First-principles data

* (0 1 0)-oriented CdHg₂Te₃ surface [Cc], thickness t = 20.7 Å: DFT-HSE06 valence band maximum below the vacuum level 5.33 eV
* (112̄0)-oriented Nb₄B₂SnAs surface [P6̄m2], thickness t = 6.6 Å: DFT-r2SCAN electronic DOS in a window of about ±0.2 eV centered on the Fermi energy 0.551 states/eV per atom
* (0 1 0)-oriented AlSb surface [Cm], thickness t = 9.6 Å: HISS theoretical VBM–CBM gap 0.00 eV; vs experimental value: bulk AlSb (F-43m): band gap 1.6 eV (300 K)
* Ni₂Cu₄SnSb₇ [Pm]: SOGGA11 electronic DOS in a window of about ±0.4 eV centered on the Fermi energy 0.445 states/eV per atom